Σ5 (210)[001] STGB in fcc Al; r²SCAN (remark: not checked against measurements); separation energy 1.67 J/m2
fcc iridium (111) junction containing 3.5 carbon atoms per square nanometre at the interface, listed from the bottom up, close-packed rows parallel, the two leads aligned; GGA-PBEsol (remark: the same calculation in r2SCAN missed its lab check; an idealized interface); work of separation W_sep at the weakest plane 4.87 J/m2